triclinic C20H40CoN4O12 in #2 / r²SCAN+rVV10 / bulk modulus K: 13 GPa
tetragonal Y2Pt3AgGa4 in #115 / DFT (r2SCAN) / bulk modulus K: 128 GPa
SrVHO2 in P4/mmm / DFT (r2SCAN) / bulk modulus K: 139 GPa
hexagonal Ti2Pt2GaAl in #187 / DFT (r2SCAN) / bulk modulus K: 171 GPa
tetragonal BaCuAl3 in #107 / DFT (r2SCAN) / bulk modulus K: 58 GPa
C8H6N2O4 in C2221 / r²SCAN+rVV10 / bulk modulus K: 17 GPa
rhombohedral La2YAg2Al7 in #166 / DFT (r2SCAN) / bulk modulus K: 82 GPa
tetragonal Sc4MgPd3 in #123 / DFT (r2SCAN) / bulk modulus K: 96 GPa
hexagonal MgIn2P2 in #194 / DFT (r2SCAN) / bulk modulus K: 63 GPa
orthorhombic Sr2MgSnO5 in #36 / DFT (r2SCAN) / bulk modulus K: 70 GPa
tetragonal Nb3S in #121 / DFT (r2SCAN) / bulk modulus K: 198 GPa
tetragonal Ca2Ni4RhSb3 in #115 / DFT (r2SCAN) / bulk modulus K: 100 GPa
tetragonal FeAgGa in #129 / DFT (r2SCAN) / bulk modulus K: 118 GPa
monoclinic C2H5N4Cl in #4 / r²SCAN+rVV10 / bulk modulus K: 15 GPa
tetragonal Sr10Ge6F in #121 / DFT (r2SCAN) / bulk modulus K: 35 GPa
rhombohedral Cu2TeBr6 in #148 / r²SCAN+rVV10 / bulk modulus K: 20 GPa